the gas-phase reaction InCl2Br → InCl2 + Br was studied in ωB97M-V//PBE0-D3(BJ) (remark: not checked against measurements), where its bond dissociation enthalpy at 298 K equals 304.1 kJ/mol, its Gibbs energy of reaction at 298 K and 1 bar equals 265 kJ/mol, its Gibbs energy of reaction at 500 K and 1 bar equals 237 kJ/mol and its Gibbs energy of reaction at 700 K and 1 bar equals 209 kJ/mol.
Within PBE0-D3(BJ), the gas-phase reaction MoFCl5 → MoCl5 + F is found to have a bond dissociation enthalpy at 298 K of 263.6 kJ/mol and a reaction entropy at 298 K and 1 bar of 144 J/(mol K).
Within r²SCAN-D4//PBE0-D3(BJ), the gas-phase reaction Nb(NtBu)(OiPr)3 → Nb(NtBu)(OiPr)2 + OiPr (remark: not checked against measurements) is found to have a bond dissociation enthalpy at 298 K of 439.7 kJ/mol.
the gas-phase reaction Zn(acac)2(OH2) → Zn(acac)2 + H2O (acac: acetylacetonato) was studied in ωB97M-V//PBE0-D3(BJ) (remark: not checked against measurements; a ligand is only loosely held), where its bond dissociation enthalpy at 298 K equals 22.2 kJ/mol, its Gibbs energy of reaction at 298 K and 1 bar equals -14 kJ/mol, its Gibbs energy of reaction at 500 K and 1 bar equals -40 kJ/mol and its Gibbs energy of reaction at 700 K and 1 bar equals -65 kJ/mol.
the gas-phase reaction TaF4(SH) → TaF4 + SH was studied in ωB97M(2)//PBE0-D3(BJ) (remark: not checked against measurements), where its bond dissociation enthalpy at 298 K equals 332.1 kJ/mol.
Within r²SCAN-D4//PBE0-D3(BJ), the gas-phase reaction SnCl3(NMe2) → SnCl3 + NMe2 (remark: not checked against measurements) is found to have a bond dissociation enthalpy at 298 K of 213.9 kJ/mol.
the gas-phase reaction Al(SiMe3)Cl2 → AlCl2 + SiMe3 was studied in r²SCAN-D4//PBE0-D3(BJ) (remark: not checked against measurements), where its bond dissociation enthalpy at 298 K equals 274.9 kJ/mol.
Within CCSD(T)//PBE0-D3(BJ), the gas-phase reaction SbH2(OH) → SbH2 + OH (remark: not checked against measurements) is found to have a bond dissociation enthalpy at 298 K of 315.5 kJ/mol.
the gas-phase reaction Zn(acac)2(PH3) → Zn(acac)2 + PH3 (acac: acetylacetonato) was studied in ωB97M-V//PBE0-D3(BJ) (remark: not checked against measurements; a ligand is only loosely held), where its bond dissociation enthalpy at 298 K equals 11.1 kJ/mol, its Gibbs energy of reaction at 298 K and 1 bar equals -20 kJ/mol, its Gibbs energy of reaction at 500 K and 1 bar equals -45 kJ/mol and its Gibbs energy of reaction at 700 K and 1 bar equals -69 kJ/mol.
Within PBE0-D3(BJ), the gas-phase reaction GeH3(hmds) → GeH3 + hmds (hmds: bis(trimethylsilyl)amido) (remark: not checked against measurements) is found to have a bond dissociation enthalpy at 298 K of 357.4 kJ/mol and a reaction entropy at 298 K and 1 bar of 190 J/(mol K).
the gas-phase reaction SiH3(OH) → SiH3 + OH was studied in r²SCAN-D4//PBE0-D3(BJ) (remark: not checked against measurements), where its bond dissociation enthalpy at 298 K equals 488.3 kJ/mol.
Within ωB97M-V//PBE0-D3(BJ), the gas-phase reaction Zn(SH)2 → Zn(SH) + SH (remark: not checked against measurements) is found to have a bond dissociation enthalpy at 298 K of 351.3 kJ/mol, a Gibbs energy of reaction at 298 K and 1 bar of 308 kJ/mol, a Gibbs energy of reaction at 500 K and 1 bar of 278 kJ/mol and a Gibbs energy of reaction at 700 K and 1 bar of 248 kJ/mol.
Within PBE0-D3(BJ), the gas-phase reaction WF5(OEt) → WF5 + OEt (remark: not checked against measurements) is found to have a bond dissociation enthalpy at 298 K of 367.8 kJ/mol and a reaction entropy at 298 K and 1 bar of 201 J/(mol K).
the gas-phase reaction Mo(CO)5(OH2) → Mo(CO)5 + H2O was studied in ωB97M(2)//PBE0-D3(BJ) (remark: this method missed its lab check), where its bond dissociation enthalpy at 298 K equals 79.0 kJ/mol.
the gas-phase reaction Rh(MeCp)(CO)2 → Rh(MeCp)(CO) + CO was studied in r²SCAN-D4//PBE0-D3(BJ) (remark: not checked against measurements; the program warned about an electronic state; a ground state's spin is unsure), where its bond dissociation enthalpy at 298 K equals 248.7 kJ/mol.
Within ωB97M(2)//PBE0-D3(BJ), the gas-phase reaction Pb(OH)4 → Pb(OH)3 + OH (remark: not checked against measurements) is found to have a bond dissociation enthalpy at 298 K of 257.1 kJ/mol.